Calculated properties

Calculations on an H atom (neighbours In at 1.88 Å (which has 5 O), In at 2.16 Å (5 O), In at 2.44 Å (5 O); nearest O at 2.55 and 2.58 Å) at an O vacancy holding one H (charge +1; as H on metal; the missing O was bonded to 4 In; nearest metals In at 2.0 Å, In at 2.4 Å, In at 2.5 Å, In at 2.6 Å and In at 3.2 Å) in amorphous In-Ga-O with In:Ga = 3:1 with HSE06 on r2SCAN geometries (remark: such values missed their lab check, which had only other elements; a learned potential made the glass; the sign means little, as η is near 1) yield a quadrupole coupling C_Q of ²H of -0.027 MHz and a field-gradient asymmetry η of 0.92. With rev-vdW-DF2, we obtain for the band of the antisymmetric B-H stretch of BH3 bonded to Si (2 modes per cell) at the reacting site after the step B2H6(g) → BH3* + BH3(g) (at an adatom and the nearest rest atom (bare Si and bare Si)) on clean Si(111)-2×2 with adatoms (1.5 nm² surface cell) (remark: the product may have lower forms) a harmonic wavenumber (intensity-weighted mean) of 2384 cm-1. Calculations on the reaction Ru(tmm)(CO)3 → Ru(tmm)(CO)2* + CO (Ru(tmm)(CO)3 = tricarbonyl(trimethylenemethane)ruthenium) at a full inhibitor layer of bis(dimethylamino)dimethylsilane (bound by SiMe2(NMe2)2 + H* → SiC4H12N* + C2H7N; 2.0 per nm²), less one molecule per cell, on amorphous TiO2 with 4.1 OH per nm² (1.46 nm² cell) with r2SCAN+rVV10 (remark: not checked against measurements; one patch of a glass that a learned potential made) yield a transition-state energy (relative to the separated reactants) of 0.98 eV, an activation barrier (from the adsorbed state) of 1.77 eV, a shift of the transition-state energy by the inhibitor (inhibited less uninhibited surface, each at its best site) of 0.00 eV, a reaction energy (from the separated reactants to the adsorbed products) of 0.67 eV and a reaction energy (from the separated reactants to the separated products) of 0.68 eV. Calculations on a Si dangling bond (backed by one Ge, one O and one Si) with added OH near the interface of HfO2/SiO2 on Si0.5Ge0.5(001) strained to Si (distance into Si0.5Ge0.5 from interface 1: 0.6 Å (upper (001) face of Si0.5Ge0.5, SiO2 overlayer)) with r2SCAN (remark: one site in one model; this method missed its lab check) yield a O-H bond length (charge state 0) of 0.962 Å, a harmonic O-H stretch wavenumber (charge state 0) of 3797 cm-1, an anharmonic O-H stretch wavenumber (charge state 0) of 3621 cm-1, a harmonic O-D stretch wavenumber (charge state 0) of 2764 cm-1 and an anharmonic O-D stretch wavenumber (charge state 0) of 2670 cm-1. With HSE06 on r2SCAN+rVV10 geometries, we obtain for a vacuum-separated HfO2 (110) slab containing 8 cation planes and constructed from the non-centrosymmetric orthorhombic structure (space group Pca2_1) (polar c direction, ε_∥ = +1.5% (biaxial), both faces bare) (remark: not checked against measurements; the k-mesh can miss a band edge) an ionisation energy (mean of both faces) of 6.68 eV, an electron affinity (mean of both faces) of 1.48 eV and a computed band gap (counting any surface states) of 5.21 eV. Calculations on the reaction Si-O + HCl → Si-Cl + H-O of one molecule with one Si-O bond in amorphous Si2N2O (at one 1.64 Å bond picked as typical, with the attacked Si bonded to 1 O and 3 N, and the leaving O to 2 Si at an angle of 126° to the bond) with PBE0-D3(BJ) on r2SCAN+rVV10 geometries (remark: the same calculation in r2SCAN+rVV10 missed its lab check on reaction energies; a learned potential made the glass; other bonds change too) yield a reaction energy (from the free gas and the empty glass, negative if favourable) of 1.04 eV. With transition-state theory on HSE06-D3(BJ)//r2SCAN+rVV10, we obtain for the reaction O-H* + Ru(EtCp)2 → O-Ru(EtCp)* + EtCpH (Ru(EtCp)2 = bis(ethylcyclopentadienyl)ruthenium) at a full inhibitor layer of acetic acid (bound by AcOH + OH* → C2H3O2* + H2O; 3.4 per nm²), less one molecule per cell, on amorphous WO3 with an OH density of 4.1 nm⁻², as a model of native W oxide (A = 1.46 nm², P = 10 Pa) (remark: not checked against measurements; from a constrained structure, not a true saddle; one patch of a glass that a learned potential made; with estimated vibrations) a log10 of the reverse rate constant in s⁻¹ (250 °C) of 11.5 and a log10 of the reaction probability per collision (250 °C) of -12.3. With r2SCAN ΔSCF on r2SCAN+rVV10 geometries, we obtain for a Ru atom (bonded to 8 C) of intact adsorbed RuCpEt(CO)2 on Mo(110), with half a layer of O in threefold hollows (2×1) (coverage 0.89 per nm²) (remark: its lab check passed, but had no case like this; its calibration, in a metal, may not carry over; less sure for a transition metal in a compound) a core-level Ru 3d5/2 binding energy (from the Fermi level, calibrated to one measured line) of 280.61 eV. Calculations on an O atom (bonded to 3 In; 2.77 Å from the defect) at an O vacancy holding one H (charge -1; as H on metal; the missing O was bonded to 3 In; nearest metals In at 2.1 Å, In at 2.2 Å, In at 2.4 Å, Ga at 2.9 Å and In at 3.5 Å) in a-In–Ga–Zn–O with cation ratio In:Ga:Zn = 10:1:1 with HSE06 on r2SCAN geometries (remark: such values missed their lab check; a learned potential made the glass; it may ionize in a larger cell; metals trap two of the electrons, and in HSE06 such forms are almost never as stable as charge +1; includes a lasting rearrangement of the glass) yield a quadrupole coupling C_Q of ¹⁷O of 5.67 MHz. Calculations on an ordered monolayer of the silanetriol C6H8O3Si (O-H* + R-Si(OH)3 → O-Si(OH)2R* + H2O, R = phenyl) on α-cristobalite SiO2(101) with 4.9 single silanols per nm² with rev-vdW-DF2 (remark: this kind of calculation missed its lab check; the silanes aren't cross-linked; at one density or more, includes a rearrangement of the surface) yield a packing density with the lowest energy per molecule (out of 2.45 and 4.9) of 2.45 molecules/nm². With r2SCAN+rVV10, we obtain for Hf(OiPr)4 adsorbed on hydroxylated α-Al2O3(0001), with 15.3 bridging OH per nm² (coverage 0.73 × 10¹⁴ cm⁻², molecular state) a shortest bond from adsorbate Hf to surface O of 2.29 Å, a shortest hydrogen bond (O-H···O, from the surface's H to the acceptor) of 1.79 Å, a largest change in Hf-O bond length on adsorption of 0.090 Å and a largest change in C-O bond length on adsorption of 0.021 Å. Calculations on a random distribution of Si on the Ta sublattice of TaN (space group P-6m2, hexagonal) (c = 11.8/100 per lattice site, or 24% relative to Ta sites only) with PBEsol (remark: many defects may have changed form on relaxing) yield a density of 12.4 g/cm³ and a volume change from the perfect crystal with as many sites (uncertain by 0.5 points or more) of 0.2 %.